Computed values

crystal; symmetry; case; functional; result
ScZr4Ti; C2/c; -; DFT-r2SCAN; "electrons per atom (filled shells, Sc 3d) 1.8; band centre from the Fermi level (filled shells, Sc 3d) -1.04 eV; electrons per atom (filled shells, Zr 4d) 3.2; band centre from the Fermi level (filled shells, Zr 4d) -1.26 eV; electrons per atom (filled shells, Ti 3d) 2.8; band centre from the Fermi level (filled shells, Ti 3d) -1.15 eV"
Ca2NpO6Y; R3; -; DFT-HSE06; calculated band gap 3.16 eV
AuBi2Sb2; C2/m; -; r2SCAN+rVV10; "electrons per atom (filled shells, Sb 5s) 1.8; band centre from the Fermi level (filled shells, Sb 5s) -9.15 eV; electrons per atom (filled shells, Sb 5p) 3.3; band centre from the Fermi level (filled shells, Sb 5p) -3.11 eV"
BaPt2SbSn; P2_1/m; -; DFT-r2SCAN; "field gradient Vzz (Sb) -19.9 ×10²¹ V/m²; field gradient's asymmetry (Sb) 0.32; quadrupole coupling size (Sb) 261 MHz; highest NQR line (Sb) 76.7 MHz"
BiGeO6Rh; P-31c; -; DFT-r2SCAN; calculated band gap with spin-orbit coupling 0.00 eV
BiCl2I; C2/m; -; r2SCAN+rVV10; "field gradient Vzz (Bi) 13.4 ×10²¹ V/m²; field gradient's asymmetry (Bi) 0.10; quadrupole coupling size (Bi) 137 MHz; highest NQR line (Bi) 22.8 MHz; field gradient Vzz (I) -39.4 ×10²¹ V/m²; field gradient's asymmetry (I) 0.14"
Ag2AuMg2; C2/m; -; DFT-r2SCAN; "unscreened plasma energy of free electrons 7.45 eV; least unscreened plasma energy over polarisations 7.00 eV; lowest plasmon 8.12 eV; plasmonic quality −ε1/ε2 at 633 nm 1.2; sunlight absorbed by an opaque piece 21 %; daylight through a 10 nm film 29 %"
Ba2MgZn4Sn3; P-4m2; 119Sn Mössbauer spectrum; DFT-r2SCAN; mean isomer shift against CaSnO3 or SnO2 1.88 mm/s